Calculated properties

AlN (aluminum nitride), substitutional Mg on the Al site adjacent to substitutional Ge on the Al site (Mg$_\text{Al}$–Ge$_\text{Al}$), spin-1/2 center with charge +1, near-Cs symmetry; r²SCAN on HSE06 geometries; net spin magnetization summed over all Al sites -0.01 electrons; net spin magnetization summed over all Ge sites 0.00 electrons; net spin magnetization summed over all Mg sites 0.02 electrons; net spin magnetization summed over all N sites 0.98 electrons
theta-Al$_2$O$_3$, substitutional Si on the Al site adjacent to substitutional Si on the Al site (Si$_\text{Al}$–Si$_\text{Al}$), spin-1/2 complex with charge -1 and roughly Cs symmetry, on one Al site with 4 bonds to O averaging 1.77 Å and another with 6 averaging 1.93 Å; hybrid DFT (HSE06) (remark: this charge is never the stable one); net spin magnetization summed over all Al sites 0.34 electrons; net spin magnetization summed over all O sites 0.37 electrons; net spin magnetization summed over all Si sites 0.29 electrons